DFT results

* B3AlNAsP2 in Pm, No. 6: r²SCANh energy of mixing from B3AlNP3 and B3AlNAs3 in the Amm2 structure 23.15 meV/atom